DFT results

Compound & System & Method & Wiberg index of the scissile Sn–N bond to the leaving group & Charge of the central Sn in Knizia's intrinsic atomic orbital scheme [e] & Partial charge on the leaving nitrogen from intrinsic atomic orbital analysis [e] \\
\hline
TS2 of Sn–N bond breaking by H$_{3}$PO$_{4}$(aq), SnF$_{3}$–NHSn(OH)$_{3}$ model cluster of an oxidized Sn nitride surface & 3 further explicit waters, etchant at 1 mol/L, a path on which the metal first binds the new group; at this point: Sn-N breaks & ωB97M-V/SMD//B3LYP-D4 & 0.12 & 2.08 & -0.96 \\